Computed values

* ordered LiAl0.5Ga0.5SeTe in P1, no. 1: PET-OMAD-S (machine-learned potential) (remark: without LO-TO splitting) ω_max(Γ) 444 cm⁻¹
* InGa2ZnBa in I-4m2, no. 119: PET-MAD-S 1.6 (machine-learned potential) (remark: without LO-TO splitting) ω_max(Γ) 190 cm⁻¹
* VW7 in P4/mmm: HSE06 (remark: without LO-TO splitting) ω_max(Γ) 300 cm⁻¹
* PbFe3Te2 in P6_3/mmc, no. 194: r2SCAN+rVV10 (remark: without LO-TO splitting) ω_max(Γ) 243 cm⁻¹
* Cr6C5 in C2/m, no. 12: PBEsol (remark: without LO-TO splitting) ω_max(Γ) 901 cm⁻¹
* YB2C in Pmma, no. 51: PET-OMat-S (machine-learned potential) (remark: without LO-TO splitting) ω_max(Γ) 1366 cm⁻¹
* MgBa5 in Cmmm, no. 65: HSE06 (remark: without LO-TO splitting) ω_max(Γ) 121 cm⁻¹
* CuIrBa2O6 in Fm-3m, no. 225: PET-OMat-S (machine-learned potential) (remark: without LO-TO splitting) ω_max(Γ) 591 cm⁻¹
* Ni2Pt3CoFe2 in R3m, no. 160: PET-OMat-S (machine-learned potential) (remark: without LO-TO splitting) ω_max(Γ) 273 cm⁻¹
* Zr2Ni2Cu in C2/c: PET-OMat-S (machine-learned potential) (remark: without LO-TO splitting) ω_max(Γ) 278 cm⁻¹
* Ba4AsSe3 in Pm-3m: PET-MAD-S 1.6 (machine-learned potential) (remark: without LO-TO splitting) ω_max(Γ) 127 cm⁻¹
* PtLi4O4 in I4/m, no. 87: HSE06 (remark: doubtful: it relaxed to a cell whose proportions differ from the given one's by over 8%; without LO-TO splitting) ω_max(Γ) 710 cm⁻¹
* Al2PdDy in Cmcm, no. 63: MACE-MPA-0 (machine-learned potential) (remark: without LO-TO splitting) ω_max(Γ) 322 cm⁻¹
* SnBaCl4 in P4/mmm, no. 123: LDA (remark: without LO-TO splitting) ω_max(Γ) 219 cm⁻¹
* Hf2TiSiO8 in Cmm2, -3% biaxial strain in the (001) plane: PBEsol (remark: without LO-TO splitting) ω_max(Γ) 899 cm⁻¹
* Hg9PbMg2S6Te6 in Cm, no. 8: PET-OMAD-S (machine-learned potential) (remark: without LO-TO splitting) ω_max(Γ) 332 cm⁻¹